- Ag1 Cu2 Mg1 [I4/mmm], (100) face, 3.8 Å thick layer: HSE06 hybrid DFT (remark: doubtful) work function 3.91 eV
- Ag1 In1 Zr2 [P4/mmm]: DFT-LDA density of states within about 0.4 eV of the Fermi energy 0.814 states/eV per atom
- In2 Mn1 O8 Te1 [Cmmm]: r2SCAN meta-GGA unit-cell parameter a 6.568 Å, unit-cell edge length b 6.905 Å, cell length c 6.194 Å, theoretical density 6.386 g/cm3, mean NN distance 1.936 Å, minimum atomic pair distance r_min 1.845 Å
- Al3 Ru2 Zn1 [P4/mmm], (110) face, 8.8 Å thick layer: HSE06 hybrid DFT calculated bandgap energy 0.00 eV
- Li1 Ni2 Si1, film, in (110) orientation,, roughly 10 angstroms thick: DFT-LDA work function 4.28 eV
- BiSb2GaTe6 [Cm], sheet, 2 layers: BEEF-vdW electron affinity 4.54 eV
- Ag2 La1 Mg1 [P63/mmc], (10-10) face, 4.2 Å thick layer: r2SCAN meta-GGA work function 3.03 eV
- FeCo2Ga [Fm-3m], Cr substituting for Fe, 25% Cr: r2SCAN meta-GGA density of states within about 0.4 eV of the Fermi energy 0.512 states/eV per atom, electron spin polarization in an energy window around E_F 16.46 %, net spin magnetisation per cell 18.43 μB, maximum local spin moment 2.887 μB
- Al5 Co2 Ir4 Ni2 Sc3 [Pm]: HSE06 hybrid DFT (remark: doubtful: it includes the strain energy of another functional's geometry) mixing energy relative to Sc4Ir2CoNi and Al4Ir2CoNi in the R-3m structure -113.2 meV/atom
- P1 Te2 Y3 [P-3m1], (10-10) face, 14.3 Å thick layer: AM05 work function 2.82 eV
- spinel ZnGa2O4 [Fd-3m], Ni substituting for Zn, 1 in 4: GGA-PBEsol substitution energy E_sub 2.67 eV
- Mo1 Re1 S8 V2 [Pmm2]: DFT-LDA density of states within about 0.4 eV of the Fermi energy 0.309 states/eV per atom
- ordered Li2BeSn0.25Ge0.75 [P-43m]: TM atomic volume 12.4 Å^3/atom
- PtAu3 [C2/m], neutral H interstitial, 32-atom cell, Pt-rich: GGA-PBEsol energy of formation 0.41 eV
- ZnTiF6 [R-3], Mg substituting for Zn, 1 in 4: HSE06 hybrid DFT calculated maximum gap around the Fermi energy 6.808 eV, calculated occupied-unoccupied gap 6.808 eV
- Ge2 Sn1 [I41/amd], (001) face, 4.5 Å thick hydrogen-passivated film: HSE06+BSE binding energy of the lowest Q = 0 exciton 0.776 eV, E_opt (first bright exciton) 2.294 eV